Calculated properties

Ba2PCl (space group R-3m), (11-20) facet, 6.8 Å thick
functional: DFT-PBEsol
theoretical smallest direct gap: 0.577 eV

Ag4HfS4 (space group I-42m), Se_S center, 1-in-16 replacement
functional: PBE0@PBE
theoretical widest gap near the Fermi level: 2.896 eV
theoretical gap between filled and empty levels: 2.896 eV

marcasite-type FeP2 (space group Pnnm), (010) facet, 14.1 Å thick
functional: PW91
remark: doubtful: it includes the strain energy of another functional's geometry
surface energy: 1.7 J/m2

MgAl (space group Fd-3m), (001) facet, 8.5 Å thick
functional: DFT-PBEsol
remark: doubtful: the k-mesh, or the interpolation on it, may be too coarse
work function: 4.1 eV

Ba2LaTaO6 (space group C2/m)
functional: DFT-PBEsol
lattice constant a: 10.49 Å
lattice constant b: 6.063 Å
lattice constant c: 6.148 Å

orthorhombic LaGaO3 (space group Pnma), (001) surface, 11.0 Å film
functional: PBE+D3
electron affinity: 3.6 eV

Cd4SO3 (space group P-43m)
functional: PBE+D3(BJ)
highest zone-centre vibration of the computed cell: 425.3 cm⁻¹
energy of mixing from CdO and CdS in the F-43m structure: 41.50 meV/atom

TiGe3O8 (space group C2/m), N_O center (site 2 of 3), N doping level: 6.25%
functional: DFT-PBEsol
remark: doubtful
largest spin moment on one atom: 0.304 μB

zincblende CdTe (space group F-43m)
functional: PET-OMAD-S (machine-learned potential)
shear modulus (Hill average): 13.66 GPa
Young's modulus (Hill average): 36.88 GPa
elastic constant C11: 51.67 GPa
elastic constant C12: 35.43 GPa
elastic constant C44: 19.36 GPa
Poisson's ratio (Hill average): 0.349
lab value: shear modulus 13.9 GPa (polycrystal), Young's modulus 38.1 GPa (literature aggregate value), C11 53.5 GPa (cubic), C12 36.8 GPa (cubic, single crystal), C44 19.9 GPa (cubic, single crystal), Poisson's ratio 0.41 (zincblende)

Sc2Ge2Te5 (space group P-3m1), neutral Vac_Sc center, 36-atom host supercell
functional: PW91
remark: doubtful: the moment doesn't fit the electron count, so bands are partly filled on this k-mesh
net spin moment of the cell: 0.766 μB
largest spin moment on one atom: 0.174 μB

Sb6STe8 (space group C2/m)
functional: PBE+D3(BJ)
volume: 31 Å³/atom

Sr6SiGeO2 (space group Imm2)
functional: PBEsol+D3(BJ)
theoretical gap between filled and empty levels: 0.000 eV